Calculated properties

According to r²SCAN+rVV10, Ce-substituted HfO$_2$ with the tetragonal P42/nmc structure and an Ce cation fraction of 12.5% (polar-phase (001) in-plane lattice, ε$_∥$ = -2%, this phase in its lowest-energy epitaxial orientation, single quasirandom Hf$_{28}$Ce$_4$O$_{64}$ supercell) (remark: the tetragonal cell is distorted, and is tetragonal only on average; the cell is held, and may deform if free) has an average Born effective charge of Ce of 5.39 e, an average Born effective charge of Hf of 5.28 e and an average Born effective charge of O of -2.65 e.